DFT results

MnRh2Pd6 (C2/m) / mBEEF (remark: not the ground state) / calculated energy band gap 0.0 eV
Ni₂CoRu (R-3m), (11-20)-oriented surface, 6.3 Å thick / HSE06 / calculated energy band gap 0.0 eV